First-principles data

Crystal	Symmetry	Theory	Energy of formation [eV per atom]
MoAlSi	Fdd2	r2SCAN	-0.40